DFT results

Compound, System, Theory, Remark, Result
the reaction HCl* → Cl* + H* on Si-terminated PtSi(011) (axes b < a < c) precovered with 10.1 F per nm², 1.58 nm² cell, harmonic transition-state theory on optB88-vdW//rev-vdW-DF2, "the same calculation in rev-vdW-DF2 missed its lab check on clean surfaces' barriers; the surface itself rearranges; the layer rearranges into a lower form than its reference; an adsorbed state may be short-lived; the layer has a lower arrangement that the search missed; the barrier may be far too high, as the path may not begin at the reactant's lowest pose; counts from the reactant's rearranged layer; the top may be too high, as its layer is in a higher form than the reactant's; may include a further rebuilding of the surface; the saddle is mainly another motion than the bond's breaking", lg(k_fwd/s⁻¹) at 200 °C 5.4; lg(k_fwd/s⁻¹) at 300 °C 6.3; lg(k_fwd/s⁻¹) at 400 °C 7.0
elementary step Mo(CH2CHCH2)4* → Mo(CH2CHCH2)3(CH2CHCH)* + H* on NH-covered Mo(110) with 9.1 preadsorbed NH per nm², A = 1.75 nm², harmonic transition-state theory on RPBE//rev-vdW-DF2, "the layer rearranges into a higher form than its reference, and a lower one may exist; the layer has a lower arrangement that the search missed; a lower path may have been missed; may be too fast, as any rise to the separated fragments isn't counted; the reactant is unbound in this method, so this means little", lg(k_fwd/s⁻¹) at 200 °C 4.3; lg(k_fwd/s⁻¹) at 300 °C 5.9; lg(k_fwd/s⁻¹) at 400 °C 7.1
reaction Rh(acac)(cod)* → Rh(acac)* + cod* on Rh(211) precovered with 11.2 H per nm², "1.78 nm² cell, acac: acetylacetonate, cod: 1,5-cyclooctadiene", harmonic transition-state theory on rev-vdW-DF2, "this method missed its lab check on clean surfaces' barriers; a lower path may have been missed; only an estimate, as no saddle converged; may be too fast, as any rise to the separated fragments isn't counted", "lg(k_fwd/s⁻¹) at 200 °C 2.2; lg(k_fwd/s⁻¹) at 300 °C 4.0; lg(k_fwd/s⁻¹) at 400 °C 5.3; log10 of the probability of reaction per impinging gas molecule at 300 °C, provided the layer does not block it 0.0"
reaction Al(N(CH3)2)(C2H5)* → Al(C2H5)* + N(CH3)2* on Al-terminated D023-ZrAl3(110), -, harmonic transition-state theory on r2SCAN+rVV10//rev-vdW-DF2, the same calculation in rev-vdW-DF2 missed its lab check on barriers, "lg(k_fwd/s⁻¹) at 200 °C 5.5; lg(k_fwd/s⁻¹) at 300 °C 7.0; lg(k_fwd/s⁻¹) at 400 °C 8.0; log10(k_rev/s⁻¹) at 300 °C, per site at unit coverages 5.2"